Within r2SCAN+rVV10, ScCrW₄ in #8 is found to have a volume of 15.7 Å³ per atom. Within r²SCAN, a neutral nickel-site vacancy (V_Ni) (next to 4 Fe and 8 Pd) in MnFe₂Pd₄Ni₅ in #99 (48-atom cell) is found to have a density of states within about 0.4 eV of the Fermi level of 0.580 states/eV per atom, a spin polarisation near the Fermi level of -49.64 %, a net spin moment of the cell of 61.29 μB and a largest spin moment on one atom of 3.906 μB. Within r²SCAN, substitutional gallium on the mercury site (Ga_Hg) (site 1 of 2) in ordered Mg₀.₂Hg₀.₄Zn₀.₄Te in #160 (1 in 8) is found to have a substitution energy of 0.37 eV. Substitutional beryllium on the magnesium site (Be_Mg) (site 1 of 2) in MgBiO₃ in #146 (1 in 8) was studied in PET-OMat-S (machine-learned potential), where its substitution energy equals 1.79 eV. Substitutional zinc on the nickel site (Zn_Ni) in L12 Ni₃Al (1 in 24) was studied in r²SCAN, where its substitution energy equals 0.05 eV. ordered In₀.₅Al₀.₅P₀.₅Sb₀.₅ in #11 was studied in LDA, where its density of states within about 0.4 eV of the Fermi level equals 0.340 states/eV per atom. Substitutional beryllium on the platinum site (Be_Pt) in L12 Pt₃Sn (8.33% Be) was studied in LDA, where its density of states within about 0.4 eV of the Fermi level equals 0.360 states/eV per atom. The (001) surface of NbRh in #51 (14.4 Å film) was studied in PBEsol, where its mean distance to the nearest neighbour equals 2.700 Å, its distance between the film's outermost nuclei equals 13.55 Å and its shortest distance between two atoms equals 2.635 Å. Within HISS, a nanosheet of Ta₂WMoO₁₁ in #160 (2 layers) (remark: doubtful) is found to have a hole mass (harmonic mean over directions) of 1.383 m_e. The (110) surface of ordered Ta₁.₅Nb₀.₅Mo in #123 (9.1 Å film) was studied in SG4, where its work function equals 4.55 eV. A neutral phosphorus-site vacancy (V_P) (site 1 of 6) in ordered Ta₀.₁₂₅Nb₀.₈₇₅As₀.₂₅P₀.₇₅ in #8 (32-atom cell) was studied in r2SCAN+SOC, where its density of states within about 0.4 eV of the Fermi level equals 0.330 states/eV per atom. Within HSE06, the (110) surface of TiNb₂Ru₃ in #123 (8.6 Å film) (remark: doubtful: it includes the strain energy of another functional's geometry) is found to have a surface energy of 2.45 J/m². Within r²SCAN, the (010) surface of Cs₂NaVO₄ in #11 (12.3 Å film) is found to have a surface energy of 0.36 J/m². Within SCAN, Mg₄SnSe₃Te₂ in #8 is found to have a calculated band gap of 0.71 eV. ScHfZr₂ in #62 was studied in PBEsol, where its elastic Debye temperature equals 299.4 K. Within PET-OMAD-S (machine-learned potential), substitutional palladium on the iridium site (Pd_Ir) (11-fold site) in Sc₂Hf₂Ir₃ in #166 (1 in 21) is found to have a substitution energy of 0.64 eV. Within r²SCAN, the (100) surface of Ruddlesden-Popper Sr2TiO4 in I4/mmm (9.7 Å film) is found to have an ionization potential of 4.12 eV. Within MS-PBEl, La substituting for Sr in BaSr2O in Fd-3m (1 in 16) (remark: doubtful: the moment doesn't fit the electron count, so bands are partly filled on this k-mesh) is found to have a net spin moment of the cell of 0.777 μB and a largest spin moment on one atom of 0.103 μB. The (101) surface of Au₂SiTe₄ in #121 (10.4 Å film) was studied in HISS, where its work function equals 5.41 eV. Within r2SCAN+D3(BJ)-ATM, Si₁₁C in #115 is found to have a density of states within about 0.4 eV of the Fermi level of 0.044 states/eV per atom. Within LDA, substitutional cobalt on the iron site (Co_Fe) in LaFeSn₃ in #107 (1 in 5) is found to have a density of states within about 0.4 eV of the Fermi level of 0.587 states/eV per atom. Ca2ScCuO6 in Fm-3m was studied in MS-PBEl, where its density of states within about 0.4 eV of the Fermi level equals 0.360 states/eV per atom. Cs₂AgPbBr₅Cl in #107 was studied in r²SCAN, where its longitudinal speed of sound in a polycrystal equals 2.905 km/s, its transverse speed of sound in a polycrystal equals 1.487 km/s and its elastic Debye temperature equals 151.7 K. Within r2SCAN+rVV10, a sheet of PbGe2Br6 in C2/m (3 layers) (remark: doubtful) is found to have a hole mass (harmonic mean over directions) of 1.317 m_e.